{"formula": "Au self-diffusion along the Σ5 (001) twist grain boundary in fcc Au", "xc": "DFT (PBEsol)", "remark": "the same calculation in r2SCAN missed its lab check", "gold vacancy migration barrier in the [310] direction [eV]": 0.08, "gold vacancy migration barrier in the [-130] direction [eV]": 0.04}